DFT results

## (10-11) face of ruthenium with one nickel atom incorporated substitutionally in its first atomic layer
BEEF-vdW on rescaled rev-vdW-DF2 geometries results
remark: the same calculation in rev-vdW-DF2 missed its lab check on pure metals
substitution energy (Ni taken from ferromagnetic solid Ni, Ru returned to solid Ru): -0.25 eV
segregation energy (from the like site 4.4 Å deep, negative if this site is favored): -0.62 eV

## Co on one N site 2.1 Å below the TiN(100) surface
rev-vdW-DF2 results
remark: this method missed its lab check on pure metals; a lower state may have been missed; a lower magnetic state may have been missed
substitution energy (Co taken from ferromagnetic solid Co, N returned to gaseous NH3 minus 3/2 H2): 4.87 eV

## single Mg_N substitution 2.4 Å below the N-terminated (10-11) surface of ε-TaN, Mg relaxes off the site
RPBE on rescaled rev-vdW-DF2 geometries results
remark: the same calculation in rev-vdW-DF2 missed its lab check on pure metals; metastable, as the impurity lies over 1 eV lower away from the site
substitution energy (Mg taken from solid Mg, N returned to gaseous NH3 minus 3/2 H2): 7.60 eV

## H in place of one Si atom 5.1 Å below the Si-terminated C49-TiSi2(021) surface, axes a < c < b, H sits at the side of the vacancy, whose formation is included
RPBE on rescaled rev-vdW-DF2 geometries results
remark: the same calculation in rev-vdW-DF2 missed its lab check on pure metals; the real surface would probably be partly covered by its own adatoms
substitution energy (H taken from gaseous ½ H2, Si returned to solid Si): 1.91 eV